Crystal, Symmetry, Case, Functional, Workfunction [eV]
orthorhombic zirconium gallium silicide Zr2GaSi3(100) surface, "Pmma, #51", -, r2SCAN meta-GGA, 4.3
tetragonal ThLaCN(110) surface, "P4/nmm, #129", -, r2SCAN meta-GGA, 2.4
orthorhombic RhSiP(110) surface, "Pmn21, #31", -, r2SCAN meta-GGA, 5.0
tetragonal lanthanum iridium silicide LaIr2Si2(105) surface, "I4/mmm, #139", -, r²SCAN+rVV10, 3.6
orthorhombic cobalt boride Co3B(110) surface, "Pnma, #62", -, r2SCAN meta-GGA, 5.0
trigonal lithium uranium hafnium nitride Li6UHf2N6(0001) surface, "P-31m, #162", -, r2SCAN meta-GGA, 3.1
Ni2Pd4Pt3, I4/mmm, (105) surface, r2SCAN meta-GGA, 5.0
tetragonal lead yttrium oxide PbY2O2(102) surface, "I4/mmm, #139", -, r2SCAN meta-GGA, 3.1
antiperovskite InCo3N(310) surface, -, -, r2SCAN meta-GGA, 4.3
hexagonal Mo3VHfScC6(11-20) surface, "P-6c2, #188", -, r2SCAN meta-GGA, 3.6
monoclinic hafnium tantalum carbide Hf2TaC3(10-1) surface, "C2/m, #12", -, r2SCAN meta-GGA, 3.5
α-ZrSi, Pnma, (110) surface, DFT (PBEsol), 3.8
YNbN2, P63/mmc, (0001) surface, r2SCAN meta-GGA, 3.5
trigonal Mn-Ni-Al compound MnNi2Al3(11-20) surface, "P-3m1, #164", -, r2SCAN meta-GGA, 4.7
orthorhombic Ta2BC(101) surface, "Cmcm, #63", -, DFT (PBEsol), 4.1
Sc2Fe3Co, Cmcm, (011) surface, r2SCAN meta-GGA, 3.3
cubic Li-Ni-Zn compound Li3Ni2Zn8(100) surface, "I-43m, #217", NM calculation, r2SCAN meta-GGA, 3.5
tetragonal tungsten germanide W5Ge3(101) surface, "I4/mcm, #140", -, r2SCAN meta-GGA, 4.6
orthorhombic rubidium tungsten oxide RbW2O6(001) surface, "Pmma, #51", -, r2SCAN meta-GGA, 3.9
tetragonal scandium zirconium nitride Sc4ZrN5(001) surface, "I4/m, #87", -, r²SCAN+rVV10, 2.4
hexagonal samarium iridium boride Sm2IrB3(30-31) surface, "P6/mmm, #191", -, r2SCAN meta-GGA, 2.7
orthorhombic Hf-Zn compound HfZn(111) surface, "Cmcm, #63", -, DFT (PBEsol), 4.2
tetragonal Ni-Rh-Ga-Sn compound Ni2Rh2Ga3Sn2(001) surface, "P4/nmm, #129", NM calculation, r2SCAN meta-GGA, 4.9
orthorhombic hafnium antimonide HfSb2(010) surface, "Cmcm, #63", -, r²SCAN+rVV10, 4.8
tetragonal tantalum tungsten boride TaW2B2(111) surface, "P4/mbm, #127", -, r2SCAN meta-GGA, 4.8
Rh2FeAl, Fm-3m, (211) surface, r2SCAN meta-GGA, 4.3
cubic Hf-Ta-Tc compound HfTaTc2(211) surface, "Fm-3m, #225", -, r2SCAN meta-GGA, 3.9
tetragonal actinium cobalt silicide AcCo2Si2(100) surface, "P4/nmm, #129", -, r2SCAN meta-GGA, 3.6
Ru2Ta3O10, P42/mnm, (103) surface, r2SCAN meta-GGA, 5.4
trigonal magnesium mercury titanium oxide Mg8Hg4Ti8O11(0001) surface, "P-3m1, #164", -, r2SCAN meta-GGA, 4.3
monoclinic terbium molybdenum silicide Tb2MoSi2(001) surface, "C2/m, #12", -, r2SCAN meta-GGA, 3.1
cubic Sc5Se2S6(110) surface, "P4332, #212", -, r²SCAN+rVV10, 5.6